Simulation summary

crystal & system & functional & remark & ionization potential (IP) [eV] \\
\hline
GeScSbTe4 & freestanding sheet & DFT-PBEsol & doubtful & 5.49 \\
HfZrSiGeTe8 & sheet, -1% uniaxial strain along a shortest lattice vector & optB88-vdW & - & 4.20 \\